DFT results

C on N's site next to C on Si's site in β-Si3N4 (space group P63/m) (charge 0, Cs symmetry, local vibrational mode: the 3rd highest of 3, in a phonon gap) was studied in DFT-r2SCAN (remark: its lab check passed, but had no case like this; may lie within the host's longitudinal optical band), where its isotopic shift in harmonic frequency on replacing ¹⁴N with ¹⁵N at a site 1.55 Å from the defect's C equals -8.3 cm-1.
decomposition of adsorbed CCCHCHCC to adsorbed CCHCHCC and adsorbed atomic carbon on Al/Ni-terminated NiAl(110) was studied in rev-vdW-DF2 (remark: this method missed its lab check), where its transition-state energy relative to the adsorbed reactant equals 1.82 eV.
Within LAK, Zr3O (space group R32) (crystal structure from r2SCAN) is found to have a Sharvin conductance per unit area through the (0001) plane of 0.213 ×10¹⁵ S/m², a Sharvin conductance per unit area through the (10-10) plane of 0.131 ×10¹⁵ S/m², a Sharvin conductance per unit area through the (11-20) plane of 0.131 ×10¹⁵ S/m² and a Sharvin conductance per unit area through the (10-11) plane of 0.135 ×10¹⁵ S/m².
Cl migration by the interstitial mechanism in PtAl2 (space group Fm-3m) (at the highest saddle for diffusion in three dimensions, Cl next to 2 Al and 2 Pt, host Al displaced off the lattice sites) was studied in DFT-r2SCAN (remark: rough, from a coarse k-mesh), where its relaxation volume equals 24.0 Å3.
Within HSE06 on r2SCAN geometries, an O atom (bonded to 1 In, 1 Ga and 1 Zn at 1.84 to 2.13 Å) in low-density amorphous structure of InGaZnO4 at 5.24 grams per cubic centimetre (defect-free, melt-quenched sample 4) (remark: such values missed their lab check; a learned potential made the glass) is found to have a ¹⁷O quadrupole coupling constant (C_Q) of 4.27 MHz.
Within PBEsol ΔSCF on r2SCAN geometries, Nb_{Sn}–In_{Sn} in tetragonal rutile SnO2 (charge 0, atom: In with 6 O at 2.10 to 2.25 Å, part of the defect) (remark: such values missed their lab check, which had only other elements) is found to have an In 3d XPS chemical shift vs. In on the Sn site (q = -1) of 0.74 eV.
half-Heusler MgCuSb was studied in PBEsol + Boltzmann transport with electron-phonon scattering (remark: the same calculation in r2SCAN missed its lab check on Hall coefficients for a constant mean free path), where its normal Hall coefficient at 295 K (low field, negative for n-type conduction) equals 10.1 ×10⁻¹⁰ m³/C and its phonon-limited μH(295 K) equals 56 cm²/Vs.
Within CCSD(T)//ωB97X-D3(BJ), the gas-phase electron-impact dissociative ionization MoCl4(NH2) + e⁻ → Cl⁺ + MoCl3(NH2) + 2e⁻ (remark: not checked against measurements; some of this molecule's thresholds have a large triples correction) is found to have a thermochemical threshold at 0 K of 15.41 eV.
Within CCSD(T)//ωB97X-D3(BJ), the gas-phase dissociative electron attachment e⁻ + AlMe3(OMe2) → AlMe3⁻ + Me2O (remark: not checked against measurements) is found to have a thermochemical threshold at 0 K of 0.91 eV.
the gas-phase dissociative electron attachment e⁻ + Rh(dmae)2 → Rh(dmae) + dmae⁻ (dmae: 2-dimethylaminoethoxo) was studied in B2GP-PLYP-D3(BJ)//ωB97X-D3(BJ) (remark: not checked against measurements; a ground state's spin is unsure), where its thermochemical threshold at 0 K equals 3.30 eV.
Within DFT (LDA), TiO2 in the rutile structure with Ga on 2 of the Ti sites and 1 O site left vacant in 8 formula units (minimum-energy configuration among those examined, no residual stress, sp. gr. Cm, rutile parent-cell axes (a ≤ b)) (remark: not checked against measurements; functionals disagree on whether it's polar; the cell is polar, so this may be a frozen ferroelectric's response; undoped rutile TiO2 comes out much too soft; includes local shifts around the defects) is found to have an ionic polarization calculated from formal charges of 12.1 μC/cm2.
An O atom (neighbours In at 2.07 Å (which has 5 O), In at 2.12 Å (6 O), In at 2.14 Å (6 O)) in a-In–Ga–Zn–O with cation ratio In:Ga:Zn = 4:2:3 (quenched sample no. 3, free of defects, convolved with a 1 eV broadening function, energies calibrated on the observed peak of ZnO) was studied in LAK with a full core hole on r2SCAN geometries (remark: such values missed their lab check; a learned potential made the glass), where its X-ray absorption onset E_onset at the O K edge (0.25 Mb criterion) equals 531.16 eV, its center of gravity of the O K-edge absorption from 528 to 548 eV equals 538.21 eV, its location of the 1st of 4 maxima in the O K-edge absorption cross-section equals 532.8 eV, its energy position of oxygen K-edge XANES peak 2 of 4 equals 538.6 eV, its O K-edge XANES peak position (peak 3 of 4) equals 541.1 eV and its O K-edge XAS peak position (4th of 4 peaks) equals 544.0 eV.